Calculated properties

4H-SiC (P63mc) with Be on 2.78% of the C sites (1.3×10²¹ cm⁻³), periodic array of neutral dopants, site beside 4 Si (quasi-cubic), at the undoped r2SCAN lattice, site symmetry 3m, no spin-orbit coupling | HSE06 on r2SCAN geometries (remark: not checked against measurements; another form is close in energy, and other methods may prefer it; the valence band edge is ill-defined) | computed average energy of the next-to-lowest minority-spin dopant-induced band in the gap, from the valence band edge 1.62 eV | computed minimum of the second-lowest minority-spin dopant-induced band in the gap relative to the valence band maximum 1.41 eV | computed maximum energy of the second-lowest minority-spin in-gap impurity band above the VBM 2.26 eV | filling fraction of the second-lowest in-gap impurity band in the minority-spin channel 13 % | beryllium fraction of the 2nd-lowest minority-spin impurity band in the gap 27 % | contribution from atoms neighbouring the Be impurity to the second-lowest-lying minority-spin defect band in the gap 32 %